DFT results

vdW-DF3-opt1 run on Bi4Te4I3Cl [Cm, monoclinic] (remark: doubtful: it includes the strain energy of another functional's geometry) finished: formation energy = -0.54 eV atom⁻¹